Computed values

We ran PET-OMAD-S (machine-learned potential) on α-cesium chloride and found that its enthalpy of formation is -2.00 eV atom⁻¹. In experiments on it, the formation enthalpy is -433 kJ/mol (298 K). When Zr₄Co₄BiSb₃ (space group P-43m) is calculated with PET-OMat-S (machine-learned potential), the enthalpy of formation is -0.67 eV atom⁻¹. When AuGa2 (space group I4/mcm) is calculated with PBE+D3(BJ) (remark: doubtful: it includes the strain energy of another functional's geometry), the enthalpy of formation is -0.13 eV atom⁻¹. We ran DFT (PBE) on Ge2BiSb3Te8 (space group Pm) and found that its enthalpy of formation is 0.00 eV atom⁻¹. When ScIn₂AlGa₂N₆ (space group Cm) is calculated with DFT (PBE), the enthalpy of formation is -0.55 eV atom⁻¹. When WMoAl10 (space group P312) is calculated with DFT (PBE), the enthalpy of formation is -0.20 eV atom⁻¹. When AlIn₂Ga₃P₆ (space group Cm) is calculated with DFT (PBE) (remark: doubtful: it includes the strain energy of another functional's geometry), the enthalpy of formation is -0.26 eV atom⁻¹. We ran MACE-MPA-0 (machine-learned potential) on Sr₂AgO₄ (space group I4/mmm) and found that its enthalpy of formation is -1.72 eV atom⁻¹. We ran DFT (PBEsol) on In₂AlN₂As (space group Cm) and found that its enthalpy of formation is -0.20 eV atom⁻¹. When MoVS2Te2 (space group P-6m2) is calculated with PBE+D3(BJ), the enthalpy of formation is -0.59 eV atom⁻¹. When potassium tetrachloroferrate(III) (space group P2₁/c) is calculated with DFT (PBEsol), the enthalpy of formation is -1.22 eV atom⁻¹. We ran r2SCAN meta-GGA on ScAlNb2O8 (space group C222) and found that its enthalpy of formation is -3.20 eV atom⁻¹. When Rb₄B₄Se₉S₃ (space group P1) is calculated with MS2 (remark: doubtful: it includes the strain energy of another functional's geometry), the enthalpy of formation is -0.69 eV atom⁻¹. When a sheet of HfSn₂Te₃Se₃ is calculated with PET-MAD-S 1.6 (machine-learned potential), the enthalpy of formation is -0.56 eV atom⁻¹. When MnCu₂ (space group P-3m1) is calculated with r2SCAN meta-GGA (remark: doubtful: it includes the strain energy of another functional's geometry), the enthalpy of formation is 0.41 eV atom⁻¹. We ran PBEsol+SOC on Ge9Sn2Si (space group Cm) (remark: doubtful: it includes the strain energy of another functional's geometry) and found that its enthalpy of formation is 0.05 eV atom⁻¹. We ran DFT (PBEsol) on WMoSi₄ (space group C2/m) and found that its enthalpy of formation is -0.53 eV atom⁻¹. We ran optB88-vdW on a sheet of ScSbSeTe₂ (space group R3m) (1 layer) (remark: doubtful: it includes the strain energy of another functional's geometry) and found that its enthalpy of formation is -0.73 eV atom⁻¹. We ran DFT (PBEsol) on HfGeSi₄N₈ (space group Pm) and found that its enthalpy of formation is -0.97 eV atom⁻¹. We ran DFT-LDA on W4S3Se4Te (space group Cm) and found that its enthalpy of formation is -0.65 eV atom⁻¹. We ran DFT (PBEsol) on zinc-blende SiGe (space group F-43m) (remark: doubtful: it includes the strain energy of another functional's geometry) and found that its enthalpy of formation is 0.03 eV atom⁻¹. When Ga₃AlAs₂N₂ (space group Pm) is calculated with DFT (PBE) (remark: doubtful: it includes the strain energy of another functional's geometry), the enthalpy of formation is -0.37 eV atom⁻¹. When Ga₃FeO₆ (space group R3) is calculated with DFT (PBE) (remark: doubtful: it includes the strain energy of another functional's geometry), the enthalpy of formation is -1.60 eV atom⁻¹. When YSc₃In₂P₅N (space group C2/m) is calculated with MACE-MPA-0 (machine-learned potential), the enthalpy of formation is -0.84 eV atom⁻¹.